{"compound": "Ba2B4Se13", "space_group": "P2_1/c", "system": "As substitutional on Se, Wyckoff position 4e at (0.04, 0.15, 0.84)", "method": "r²SCAN with HSE06 band edges", "ZPL (e⁻ capture at q = 0) [eV]": 1.52, "dFC (electron capture, initial charge state 0) [eV]": 0.62, "average phonon energy for electron capture in charge state 0 [meV]": 23, "classical ΔEb for nonradiative electron capture at charge 0 [eV]": 0.32, "peak photon energy emitted if electron capture by the 0 charge state is radiative [eV]": 0.90, "free-to-bound emission linewidth at room temperature (electron capture in charge state 0) [eV]": 0.44}